Simulation summary

[LAK] monoclinic BiSbS3 (space group Cm, monoclinic), two-dimensional (2D) nanosheet, number of layers: 2 (remark: doubtful): ionisation energy = 6.3 eV